Computed values

HfMoN2 (P-6m2), +1% biaxial strain in the (0001) plane | r2SCAN meta-GGA (remark: without LO-TO splitting) | highest phonon wavenumber at q = 0 (without LO–TO splitting): 498 cm-1
LiBaBi (P-62m) | PBE+D3(BJ) (remark: without LO-TO splitting) | highest phonon wavenumber at q = 0 (without LO–TO splitting): 258 cm-1
MgLi3 (P63/mmc) | DFT (PBEsol) (remark: without LO-TO splitting) | highest phonon wavenumber at q = 0 (without LO–TO splitting): 350 cm-1
Li2NaPb (Fm-3m) | MACE-MPA-0 (machine-learned potential) (remark: without LO-TO splitting) | highest phonon wavenumber at q = 0 (without LO–TO splitting): 274 cm-1
Cs2Pb2Cl3Br3 (Cm) | DFT-LDA (remark: without LO-TO splitting) | highest phonon wavenumber at q = 0 (without LO–TO splitting): 225 cm-1
WSTe (P-6m2), biaxial ε∥ = +2.4%, (0001) plane | PET-MAD-S 1.6+D3(BJ) (machine-learned potential) (remark: without LO-TO splitting) | highest phonon wavenumber at q = 0 (without LO–TO splitting): 400 cm-1
BaLaGaO4 (I4mm) | DFT (PBE) (remark: without LO-TO splitting) | highest phonon wavenumber at q = 0 (without LO–TO splitting): 552 cm-1
ScGa3Al4N8 (Pm) | PET-MAD-S 1.6 (machine-learned potential) (remark: without LO-TO splitting) | highest phonon wavenumber at q = 0 (without LO–TO splitting): 789 cm-1
H2MnO2, sheet | DFT (PBEsol) (remark: without LO-TO splitting) | highest phonon wavenumber at q = 0 (without LO–TO splitting): 3731 cm-1
tetragonal strontium hafnium oxide | DFT (PBE) (remark: without LO-TO splitting) | highest phonon wavenumber at q = 0 (without LO–TO splitting): 803 cm-1
ScBN2 (P3m1) | PET-OMat-S (machine-learned potential) (remark: without LO-TO splitting) | highest phonon wavenumber at q = 0 (without LO–TO splitting): 1105 cm-1
V2ReRu (Fm-3m), constrained to the Ta2ReRu lattice | DFT (PBE) (remark: without LO-TO splitting) | highest phonon wavenumber at q = 0 (without LO–TO splitting): 167 cm-1
Rb3Cl2I (P-6m2), constrained to the K3Cl2I lattice | MACE-MPA-0+D3(BJ) (machine-learned potential) (remark: without LO-TO splitting) | highest phonon wavenumber at q = 0 (without LO–TO splitting): 200 cm-1
ordered Sn0.4375Ge0.1875Si0.375 (Pm) | PET-MAD-S 1.6 (machine-learned potential) (remark: without LO-TO splitting) | highest phonon wavenumber at q = 0 (without LO–TO splitting): 443 cm-1
InS (indium(II) sulfide), sheet, constrained to the InSe lattice | PET-OMAD-S (machine-learned potential) (remark: without LO-TO splitting) | highest phonon wavenumber at q = 0 (without LO–TO splitting): 263 cm-1
Be2RuPt (P4/mmm), at 2 GPa | CHGNet 0.3.0 (machine-learned potential) (remark: without LO-TO splitting) | highest phonon wavenumber at q = 0 (without LO–TO splitting): 413 cm-1